Calculated properties

Within HSE06 hybrid DFT, SnTl$_4$Se$_3$ (space group #140) is found to have a bandgap calculated with spin–orbit coupling (SOC) of 0.10 eV.